Computed values

## orthorhombic Ru$_4$NiPdAl$_4$ (Amm2), under uniaxial strain of -1.5% in the [001] direction, other dimensions fixed
MS-PBEl results
density of states within about 0.2 eV of the Fermi level: 0.981 states/eV per atom

## trigonal Hf$_2$NbSe$_2$Te$_4$ (P3m1), +1% uniaxial deformation along [11$\bar{2}$0]
r²SCAN+D3(BJ) results
lowest optical phonon at the zone centre (negative if imaginary): 18.08 cm⁻¹